Computed values

When MgPbSSe (R3m) is calculated with r²SCAN, the calculated smallest direct gap is 1.598 eV.
We ran HSE06+D3(BJ) on Mg$_{2}$CdAsCl$_{3}$ (P4/mmm) and found that its calculated smallest direct gap is 1.675 eV.
We ran r²SCAN on CaMgS$_{2}$ (R-3m) and found that its calculated smallest direct gap is 4.196 eV.
When Cu2AlGaS4 (I-4) (-1% biaxial strain in the (001) plane) is calculated with PBE0, the calculated smallest direct gap is 3.143 eV.
When HfZr$_{2}$O$_{6}$ (C2) (with the lattice vectors of HfTi$_{2}$O$_{6}$) is calculated with B3LYP, the calculated smallest direct gap is 6.670 eV.
When MgCdAl$_{4}$O$_{8}$ (F-43m) is calculated with HSE06@PBE, the calculated smallest direct gap is 5.287 eV.
When SrCaPb2O6 (Imm2) is calculated with LDA, the calculated smallest direct gap is 0.693 eV.
We ran PBE on Sr2HfZrO6 (P4/mbm) (+2.4% biaxial strain in the (001) plane) and found that its calculated smallest direct gap is 3.753 eV.